{"formula": "single interstitial W atom in a-GeSe", "case": "net charge +1, Fermi energy at midgap, cell average over ground-state sites", "xc": "r2SCAN", "remark": "not checked against measurements; a learned potential made the glass", "incorporation energy with respect to bulk W [eV]": 1.16, "solution energy relative to a free W atom [eV]": -6.76}
{"formula": "amorphous indium gallium zinc oxide with an atomic ratio of In:Ga:Zn = 3:1:2", "case": "O atom (bonded to 2 In and 2 Zn; 3.89 Å from the defect) at interstitial H (charge -1; as H on metal; nearest metals Zn at 1.6 Å, Zn at 1.8 Å, Zn at 3.0 Å, Zn at 3.6 Å and Ga at 3.7 Å)", "xc": "r2SCAN", "remark": "such values missed their lab check; a learned potential made the glass; usually not the lowest form at this charge; includes a lasting rearrangement of the glass; the sign means little, as η is near 1", "¹⁷O quadrupole coupling C_Q (eQV_zz/h) [MHz]": -1.68, "electric-field-gradient (EFG) asymmetry η": 0.97}
{"formula": "Pt on Si's site with added H near the interface of SiO2 on Si(001)", "case": "3.6 Å into the Si from interface 1", "xc": "r2SCAN", "remark": "one site in one model; not checked against measurements", "binding energy Eb (> 0 if bound) with respect to the H interstitial 7.1 Å deep in Si, for EF at the Si VBM [eV]": 1.07, "binding energy EB (reference: H interstitial 7.1 Å into the Si, EF = (EC + EV)/2 in Si, positive means bound) [eV]": 1.39, "binding energy with respect to the hydrogen interstitial 7.1 Å deep in the silicon (positive when bound) for a Fermi level at the silicon conduction band edge [eV]": 1.61}
{"formula": "Al(C₂H₅)₂Cl(ads) on RuAl(110) with Al/Ru termination", "xc": "detailed balance with unit sticking on rev-vdW-DF2", "remark": "this method missed its lab check on binding energies; some starts fell apart, so it may be short-lived", "log₁₀ of the desorption rate coefficient in s⁻¹ at 200 °C": -5.8, "log₁₀ of the desorption rate coefficient in s⁻¹ at 300 °C": -1.5, "log₁₀ of the desorption rate coefficient in s⁻¹ at 400 °C": 1.5}
{"formula": "reaction of the SiGe oxide model cluster Ge(OH)F₂-OSiH₃ with HF and H₃O⁺ in water that breaks the Ge–O bond", "case": "3 extra explicit H2O, [preassociated etchant] = 1 M, associative mechanism", "xc": "ωB97M-V/SMD//B3LYP-D4", "remark": "this method missed its lab check", "Gibbs free energy of the product complex relative to the separated reactants at 25 °C [kJ mol⁻¹]": -23.3}
{"formula": "wurtzite AlN with Ca on 16.7% of the cation sites and Hf on 16.7% of the cation sites", "case": "(0001) film at -3% biaxial strain, one quasi-random Al32Ca8Hf8N48 cell, uniform polarization reversal through the layered hexagonal structure", "xc": "LDA", "remark": "not checked against measurements", "end-point energy difference of the switching path (final minus initial) at fixed dopant arrangement [meV per formula unit]": -14.9, "spontaneous polarisation along c, taken as half the switched charge [μC cm⁻²]": 130.6}
{"formula": "interstitial H near the interface of Si₃N₄ on the polar faces of GaN", "case": "1.0 Å into amorphous Si₃N₄ from interface 1, Ga face (0001) of GaN against Si₃N₄, bonded to 1 N at charge +1 and to 1 Si at charge -1", "xc": "HISS", "remark": "one site in one model; shallow levels aren't counted; the defect moves or rebonds away from this site", "equilibrium charge state with EF = E_VBM of GaN [e]": 1, "thermodynamically stable charge state at EF = E_CBM in GaN [e]": -1}
{"formula": "amorphous phase of Sc₂O₃", "case": "one triplet O2 molecule, at one supercell's bottleneck, with a closest O–Sc contact of 2.22 Å and its centre 1.57 Å from the nearest atom of the empty host", "xc": "PBE0-D3(BJ) on r2SCAN+rVV10 geometries", "remark": "not checked against measurements; a learned potential made the glass; bonds of the glass change; the search can miss sites where the gas takes an electron or reacts; for the intact gas, which may also react with the glass; what the saddle joins is unconfirmed; the gas is partly an ion, which semilocal DFT favours; some of the gas's spin passes to the glass; a lower path may be missing; the top is approximate, as no saddle converged", "activation energy for permeation, from the gas phase to the top of the easiest path through the glass [eV]": 4.23, "overall diffusion barrier along the optimal minimum-energy path (MEP) through the glass, referenced to the lowest-energy site [eV]": 2.08}
{"formula": "single Au atom adsorbed on the Al(111) surface at a biaxial tensile strain of 3%", "xc": "r2SCAN+rVV10", "adatom–surface-atom exchange energy [eV]": 0.001}
{"formula": "SiH₂Cl₂(ads) → SiH₂Cl(ads) + Cl(ads) on Si-terminated Mo₃Si(110) at an Cl precoverage of 8.9 nm⁻²", "case": "supercell area of 1.35 nm²", "xc": "rev-vdW-DF2", "remark": "this method missed its lab check on clean surfaces' barriers; it may split as it lands; the layer rearranges into a higher form than its reference, and a lower one may exist; DFT didn't follow the whole path", "intrinsic activation energy of the surface step, from the adsorbed reactant [eV]": 2.96}
{"formula": "hexagonal La₂O₃", "case": "N-N pair (N_O–N_O), charge +3, spin 1/2, on the O site with 4 La at a mean 2.39 Å and the O site with 4 La at a mean 2.39 Å, about Ci symmetry, nucleus: La with 6 O at 2.35 to 3.04 Å and 2 N at 2.58 to 2.61 Å, 2.58 Å from the atom with the most spin, mean of 2 alike", "xc": "DD-PBE0 on HSE06 geometries", "remark": "the isotropic part lacks core polarization", "isotropic hyperfine constant a_iso of ¹³⁹La [MHz]": -42.0, "lanthanum-139 axial hyperfine parameter b (with A∥ = a + 2b) [MHz]": 8.69}
{"formula": "pre-fluorinated wurtzite ZnO(101̄0) (rearranged, F-bearing) that has lost 3.0 O/nm² and gained 2 F in place of each lost atom", "case": "reaction O(surface) + 2 HF(g) → 2 F(surface) + H2O(g), 1.34 nm² supercell", "xc": "r2SCAN+rVV10", "remark": "not checked against measurements; a rebuilt layer, which a real surface needn't reach", "cumulative average reaction energy up to this coverage, starting from zero [eV]": -1.28, "average reaction energy from 2.2 per nm² to this coverage [eV]": -1.65}